Simulation summary

Ti₂OBr₆ (space group Pa-3, #205)
functional: HSE06
formation energy: -1.7 eV atom⁻¹

Sr(N3)F (space group P-6m2)
functional: PBE0
formation energy: -1.2 eV atom⁻¹

calcium zirconate (space group R-3c, #167)
functional: r2SCAN+rVV10
formation energy: -3.6 eV atom⁻¹
measured: CaZrO3 (perovskite, Pnma): formation enthalpy -1766.9 kJ/mol (298.15 K)

Mn₂Ga₂S₅ (space group P-3m1, #164)
functional: r2SCAN+rVV10
formation energy: -0.9 eV atom⁻¹

Cu₆Zn₆Al (space group I4/mmm, #139)
functional: r²SCAN
formation energy: -0.1 eV atom⁻¹

HgCd2ZnSb4 (space group P21)
functional: HSE06
formation energy: -0.1 eV atom⁻¹

monocalcium aluminate (space group R3, #146)
functional: r²SCAN
formation energy: -3.2 eV atom⁻¹
measured: CaAl2O4 (orthorhombic): formation enthalpy -2326 kJ/mol, or -3.444 eV/atom

cubic antiperovskite Ni₃ZnN
functional: r²SCAN
formation energy: -0.2 eV atom⁻¹

LiPtSbS₃ (space group P2₁2₁2₁, #19)
functional: r2SCAN+rVV10
formation energy: -0.7 eV atom⁻¹

Sc₂NF₂ (space group P-3m1, #164)
functional: r²SCAN
formation energy: -3.1 eV atom⁻¹

GaSiAsSe (space group P-6m2, #187)
functional: vdW-DF3-opt2
formation energy: -0.3 eV atom⁻¹

La3Au3Bi4 (space group I-43d)
functional: r2SCAN+rVV10
formation energy: -0.9 eV atom⁻¹

FeTi₃Nb₂O₁₂ (space group Pmna, #53)
functional: r2SCAN+U
formation energy: -3.0 eV atom⁻¹

orthorhombic-I tin dioxide
functional: r²SCAN
formation energy: -1.8 eV atom⁻¹
measured: SnO2 (P42/mnm): formation enthalpy -577.6 kJ/mol, or -1.995 eV/atom (298 K)

TlPbMn₂SeBr₅ (space group P2₁/m, #11)
functional: r2SCAN+U+rVV10
formation energy: -1.1 eV atom⁻¹

Ba₇Cd₂Zn₄Hf₄O₂₁ (space group Cmmm, #65)
functional: r²SCAN
formation energy: -2.8 eV atom⁻¹